We ran rev-vdW-DF2 on CH3C on NiSi(111) with mixed Ni/Si termination (periodic surface cell of 1.16 square nanometres) (remark: not checked against measurements; the surface itself rearranges; at best metastable in rev-vdW-DF2; a forced packing, past saturation) and found that its mean formation energy per adsorbate (11.2 per nm², against CH4(g) and H2(g)) is 2.72 eV.

We ran ωB97M-V//ωB97X-D3(BJ) on the gas-phase dissociative electron attachment e⁻ + FeOF → FeF + O⁻ (remark: not checked against measurements; unsure, as CCSD(T) disagrees; a ground state's spin is unsure) and found that its thermochemical threshold energy at 0 K is 2.77 eV.

We ran B2GP-PLYP-D3(BJ)//ωB97X-D3(BJ) on the gas-phase dissociative ionization e⁻ + SnMe3(NMe2) → SnMe3⁺ + NMe2 + 2 e⁻ (remark: not checked against measurements) and found that its thermochemical threshold energy at 0 K is 9.04 eV.

We ran rev-vdW-DF2 on the step with initial state cyclo[CCHCHCHCH]* and final state CHCHCHCHC* on Co (0001) (remark: this method missed its lab check) and found that its activation barrier from the adsorbed reactant is 0.38 eV.

We ran DD-PBE0 on N on O's site in amorphous InGaZnO4 of low density (5.24 g/cm³) (at an O site originally bonded to Zn at 1.99 Å, Zn at 2.00 Å, In at 2.05 Å, In at 2.16 Å, Fermi level at the conduction band minimum, against ½N2 and ½O2) (remark: a learned potential made the glass; not checked against measurements, and a related check on crystals missed; a single hole may be bound too weakly; one site in one model) and found that its formation energy (charge 0) is 4.94 eV.

When (cyclopentadienyl)tris(dimethylamido)hafnium adsorbed on a full inhibitor layer of diethyl sulfide (bound by Et2S → C2H5S* + C2H5*; 2.5 per nm²), less one molecule per cell, on Ru (0001), bare (1.57 nm² periodic slab model) is calculated with optB88-vdW//r2SCAN+rVV10 (remark: not checked against measurements), the molecular adsorption energy (negative if bound) is -1.64 eV.

When the etch step CH2F2(g) → CH2F (on 1 Ge) + F (on 1 Ge) (CH2F2 breaking its C-F bond) on clean germanium (100) surface with buckled dimers in a p(2×2) arrangement (lateral cell size: 1.28 nm²) is calculated with transition-state theory on rev-vdW-DF2//r2SCAN+rVV10 (remark: not checked against measurements), the log10 of the rate of crossing the barrier in s⁻¹ (from the gas at 1 Torr, per free site, 25 °C) is -5.7, the log10 of the rate of crossing the barrier in s⁻¹ (from the gas at 1 Torr, per free site, 250 °C) is -2.3, the log10 of the rate of crossing the barrier in s⁻¹ (from the gas at 1 Torr, per free site, 600 °C) is -0.3, the log10 of the rate constant of crossing the barrier in s⁻¹ (from the adsorbed state, 25 °C) is 1.0, the log10 of the rate constant of crossing the barrier in s⁻¹ (from the adsorbed state, 250 °C) is 5.8 and the log10 of the rate constant of crossing the barrier in s⁻¹ (from the adsorbed state, 600 °C) is 8.4.

We ran HSE06-D3(BJ)//r2SCAN+rVV10 on the reaction Al(acnac)3* + 3 H* (on O) → Al vacancy holding 3 H + Al(acnac)3(g) (acnac = 4-iminopent-2-en-2-olate) at a top Al atom (originally bonded to 3 O) on bare α-Al2O3(0001) (1.37 nm² cell) (remark: not checked against measurements; a state may be metastable; crowded by its periodic images) and found that its desorption energy of the etch product is 5.35 eV.

When wurtzite GaN with Sc on 8.33% of the cation sites ((0001) film at -2% biaxial strain, one quasi-random Ga44Sc4N48 cell) is calculated with r2SCAN+rVV10 (remark: not checked against measurements), the electromechanical coupling kt² is 1.1 %.

We ran HSE06-D3(BJ)//r2SCAN+rVV10 on the etch step (*C)3Si(OH) + HF(g) + HF(g) → (*C)2SiF(OH) + *CH + HF(g) (HF breaking the Si-C back bond, with a second HF as the proton's relay) on 4H-SiC(0001), with one OH on each top Si atom (0.98 nm² cell) (remark: on the hexagonally stacked one of this polytype's two terraces) and found that its calculated gap of the thin slab with its surface states (before the step) is 3.38 eV, its highest occupied level of the slab (before the step, relative to vacuum) is -6.29 eV, its lowest unoccupied level of the slab (before the step, relative to vacuum) is -2.91 eV, its calculated gap of the thin slab with its surface states (after the step, with any gaseous product gone) is 3.34 eV, its highest occupied level of the slab (after the step, with any gaseous product gone, relative to vacuum) is -6.43 eV and its lowest unoccupied level of the slab (after the step, with any gaseous product gone, relative to vacuum) is -3.10 eV.

We ran r2SCAN meta-GGA on chlorine segregated at the Cu(111)∥Ti(0001) coincidence interface (most stable site, one solute atom per 0.66 nm², matched at 4:3 surface cells, rotated by 30°, Ti strained by -0.6% and -0.6%) (remark: an idealized interface, with no sites tried inside the Ti; a lower, rearranged form isn't counted) and found that its shortest Cl-Cu distance from the solute is 2.26 Å, its shortest Cl-Ti distance from the solute is 2.30 Å, its Hirshfeld magnetic moment of the Cl solute is 0.00 μB and its Voronoi volume of the Cl solute is 13.9 Å³.

When one Ga atom on a perfect, vacancy-free 1T-HfSe2 ML sheet (freestanding) is calculated with rev-vdW-DF2 on r2SCAN+rVV10 geometries (remark: the same calculation in r2SCAN+rVV10 missed its lab check; may not be converged), the energy relative to the free atom (at the transition state for passing through) is 1.03 eV.

When a substitutional nitrogen impurity (N_O) in amorphous In-Ga-Zn-O of composition In:Ga:Zn = 2:1:1 (O site, host d(O–In) = 2.10, 2.17, 2.19, 2.38 Å, E_F = E_CBM, μ = ½E(N2) and ½E(O2)) is calculated with HSE06 (relaxed in HSE06) (remark: a learned potential made the glass; not checked against measurements, and a related check on crystals missed; one site in one model), the formation energy (charge 0) is 4.70 eV and the formation energy (charge -1) is 3.56 eV.

We ran r2SCAN+rVV10 on one N2 molecule on freestanding N-doped porous graphene (pore of one missing six-atom ring, 6 substitutional N atoms at the rim) (in its physisorption well on the way in) and found that its distance of its centre of mass from the sheet's mid-plane is 2.25 Å, its lateral distance of its centre of mass from the defect's centre is 0.03 Å, its acute angle between the molecule's axis and the sheet's normal is 89 degrees, its Bader charge of the molecule is -0.01 e, its shortest distance from the molecule's N to the sheet's N is 3.23 Å and its N-N bond length in the molecule is 1.099 Å.

When RhI3 in C2/m is calculated with RPBE//rev-vdW-DF2 (remark: not checked against measurements), the harmonic free energy of formation at 200 °C (from solid Rh and I2 gas at 1 bar) is 0.067 eV/atom, the harmonic free energy of formation at 300 °C (from solid Rh and I2 gas at 1 bar) is 0.129 eV/atom and the harmonic free energy of formation at 400 °C (from solid Rh and I2 gas at 1 bar) is 0.190 eV/atom.

We ran r2SCAN on r2SCAN+rVV10 geometries on F_O substitutional defect at the 180° DW on (100) in tetragonal PbTiO3 (biaxially clamped to SrTiO3 along a and b, defect charge state +1, located at (0, 0.5, 0.5) of the paraelectric parent cell, periodic wall area 65 Å² per defect, wall moved without bending) (remark: not checked against measurements; uncorrected for its images' field, which can attract the wall) and found that its barrier for the wall to step through the defect (easier direction) is 0.316 eV, its barrier for the wall to step through the defect (harder direction) is 0.377 eV, its highest overall climb for the wall to pass the defect (easier direction) is 0.419 eV and its highest overall climb for the wall to pass the defect (harder direction) is 0.419 eV.

When an N atom (in H6NSi2; bonded to 2 Si, and to Si of the surface) of reacted trisilylamine (split into H6NSi2 (on Si) and SiH3 (on O)) on dried non-crystalline SiO2 with strained, surface-exposed Si and free OH at an areal density of 1.4 nm⁻² (adsorbed at a surface density of 0.69 × 10¹⁴ per cm²) is calculated with r2SCAN+rVV10 (remark: one small patch, and a learned potential made the glass; the surface is metastable, as it has a lower form; other products may be lower), the bond length N-Si is 1.74 Å, the bond length N-Si (to the surface) is 1.70 Å and the height above the adsorbate-free surface's top heavy atom is 0.6 Å.

We ran r2SCAN meta-GGA on an added Pb atom in a-SiO2 (mean of per-cell minimum-energy sites) (remark: not checked against measurements; a learned potential made the glass) and found that its transition level above valence band (+2/+1) is 2.60 eV and its transition level above valence band (+1/0) is 4.02 eV.

When substitutional Cu at the Rh site of the Σ5 (310)[001] symmetric tilt grain boundary in CsCl-type RhAl (substitutional at a Rh site 1.3 Å from the GB plane, one solute per 0.84 nm²) is calculated with r2SCAN meta-GGA (remark: not checked against measurements), the segregation energy from a substitutional site in bulk RhAl (negative if bound) is -1.08 eV.

We ran ωB97X-D3(BJ) on the exit-channel complex of the gas-phase GaF3 + SiH2Cl2 → GaHF2 + SiHCl2F ligand exchange (spin-zero state) and found that its Ga-F distance (bond that the reaction breaks) is 2.19 Å, its Ga-F Mayer bond order (bond that the reaction breaks) is 0.19, its Si-H distance (bond that the reaction breaks) is 4.41 Å, its Si-H Mayer bond order (bond that the reaction breaks) is 0.00, its Ga-H distance (bond that the reaction forms) is 1.54 Å and its Ga-H Mayer bond order (bond that the reaction forms) is 0.97.

We ran rev-vdW-DF2 on GeCl4 (solid) (molecular crystal, space group P21/c, Z = 4 in the primitive cell) (remark: this method missed its lab check on differences between like compounds) and found that its change in zero-point energy on sublimation is -1.7 kJ/mol.

When the aqueous equilibrium [SnCl3]⁻ + Cl⁻ ⇌ [SnCl4]²⁻ is calculated with ωB97M-V/SMD//B3LYP-D4 with no outer waters (remark: this method missed its lab check; the method's mean absolute error on like measurements is 8.1 log units), the log10 of the binding constant at 25 °C is -2.1 and the standard Gibbs energy of reaction at 25 °C is 12.0 kJ/mol.

When the reaction Ru(cymene)(chd) → C16H21Ru* + H* (by C-H scission; Ru(cymene)(chd) = (1,3-cyclohexadiene)(p-cymene)ruthenium) on amorphous WO3 with 4.1 OH/nm² (model of the native oxide on W) (1.46 nm² periodic slab model) is calculated with r2SCAN+rVV10 (remark: one patch of a glass that a learned potential made), the Bader charge of the reacting W atom at the transition state is 2.86 e, the Bader charge of the reacting O atom at the transition state is -0.98 e, the Bader charge of the reacting C atom at the transition state is -0.43 e and the Bader charge of the reacting H atom at the transition state is 0.34 e.

We ran scalar-relativistic r2SCAN on the Br + Hg system (two neutral atoms in free space) (spin-polarized (unrestricted), lowest state found) and found that its expectation value of S² (0.35 Å apart) is 0.75, its expectation value of S² (0.4 Å apart) is 3.77, its expectation value of S² (0.45 Å apart) is 0.76, its expectation value of S² (0.5 Å apart) is 0.78, its expectation value of S² (0.6 Å apart) is 0.76 and its expectation value of S² (0.7 Å apart) is 0.76.

When Ru(EtCp)2 adsorbed on a free monolayer of MoS2, with one top S in 16 missing (associative (non-dissociative) adsorption at 0.72 nm⁻²) is calculated with HSE06-D3//r2SCAN+rVV10 (remark: not checked against measurements; the gap nearly closes, so it's sensitive to the cell and method), the adsorption energy (negative if bound) is -1.14 eV.

When the aqueous cleavage of the Zr-O bond of Zr(OH)3-OZr(OH)3 (a cluster model of ZrO2) by NH2OH (by its O) (3 further explicit waters, etchant at 1 mol/L, direct path with no adduct) is calculated with LC-ωPBE-D3(BJ)/SMD//B3LYP-D4 (remark: this method missed its lab check; the change with temperature is unreliable; the metal has fewer neighbors than in many solids, so may react far more easily than its film; the metal may hold too few waters; ωB97M-V's barriers on metals are below measured ones; forms with a further bridge, which can be much lower, were left out), the log10 of the Eyring rate per bond in s⁻¹ (80 °C, 1 mol/L of etchant) is 5.4.

When RuO4 adsorbed on a full inhibitor layer of ethanethiol (bound by EtSH → C2H5S* + ½ H2; 6.1 per nm²), less one molecule per cell, on Cu (111), bare (1.48 nm² periodic slab model) is calculated with r2SCAN+rVV10 (remark: not checked against measurements; the inhibitors move aside, over an unknown barrier), the molecular adsorption energy (negative if bound) is -3.02 eV.

We ran transition-state theory with Eckart tunneling on CCSD(T)//ωB97X-D3(BJ) on the gas-phase reaction HfCl4 + SiH3OSiOSiH3 → Hf(SiCl(OSiH3)2)Cl3 (second reactant: a molecular model of a twofold Si, which is a silylene; surface modeled: silica) (remark: not checked against measurements; overstated, as the saddle lies below the reactants; its basis overbinds saddles with such heavy atoms, so the barrier is probably too low) and found that its log10 of the rate constant in cm³ molecule⁻¹ s⁻¹ (100 °C, high-pressure limit) is -10.5, its log10 of the rate constant in cm³ molecule⁻¹ s⁻¹ (200 °C, high-pressure limit) is -11.5, its log10 of the rate constant in cm³ molecule⁻¹ s⁻¹ (300 °C, high-pressure limit) is -12.2 and its log10 of the rate constant in cm³ molecule⁻¹ s⁻¹ (400 °C, high-pressure limit) is -12.7.

When a Zr atom (bonded to 3 N and 5 C) of intact adsorbed ZrCp(NMe2)3 on bare (110)-oriented molybdenum surface (adsorbed at a surface density of 0.89 × 10¹⁴ per cm²) is calculated with r2SCAN on r2SCAN+rVV10 geometries, the Bader charge of Zr (ground state) is 2.02 e, the Bader charge of Zr (with the core hole, counting its charge) is 1.62 e and the adsorbate's gain of Bader electrons with the core hole (which overstates the charge transfer) is 1.15.

When a Zn atom (bonded to 4 O at 1.98 to 2.22 Å) in amorphous Ga-Zn-O with Ga:Zn = 1:2 (melt-quench model no. 1, without defects) is calculated with HSE06 on r2SCAN geometries (remark: such values missed their lab check; a learned potential made the glass), the quadrupole coupling C_Q of ⁶⁷Zn is 31.4 MHz.

We ran HSE06 hybrid DFT on K on Y's site in cubic Y2O3 in Ia-3 (on the 8a site with 6 O neighbours at a mean 2.28 Å, with the pure elements as reservoirs) (remark: a hybrid suits this metal reservoir poorly; not checked against measurements) and found that its formation energy with Fermi level in mid gap is 7.06 eV, its most stable charge with Fermi level in mid gap is -2 e, its formation energy with Fermi level at valence band top (charge +1) is 9.74 eV, its formation energy with Fermi level at valence band top (charge -1) is 11.60 eV and its formation energy with Fermi level at valence band top (charge -2) is 12.71 eV.

We ran transition-state theory on ωB97M-V//PBE0-D3(BJ) on the gas-phase reaction Al(OtBu)3 + NH3 → Al(NH2)(OtBu)2 + tBuOH (remark: not checked against measurements; the saddle lies below the separated products; the reactants first form a complex; the barrier from the reactants' complex may be much higher) and found that its log10 of the rate per molecule in s⁻¹ under 100 Pa of the co-reactant (200 °C) is 3.9, its log10 of the rate per molecule in s⁻¹ under 100 Pa of the co-reactant (300 °C) is 4.9 and its log10 of the rate per molecule in s⁻¹ under 100 Pa of the co-reactant (400 °C) is 4.9.